Calculated properties

Ti5Fe4Ni (P4/mmm); HSE06 hybrid DFT; calculated band gap Eg: 0.00 eV